Computed values

Formula; Symmetry; System; Theory; Result
orthorhombic EuSiZn; Immm; -; MACE-MPA-0 (machine-learned potential); enthalpy of formation -0.48 eV per atom
trigonal ClPZn2; P3m1; -1.2% biaxial strain in the (0001) plane; PBE+D3(BJ); "strain energy 2.831 meV/atom; half-trace of the in-plane stress tensor (compression negative) -1.728 GPa"